Simulation summary

CdMgSi2Sb3P (P1, #1)
functional: r2SCAN meta-GGA
remark: doubtful
static dielectric constant ε_0: 13.8

ThLi2K2O4 (C2/m, #12)
functional: r2SCAN meta-GGA
static dielectric constant ε_0: 10.0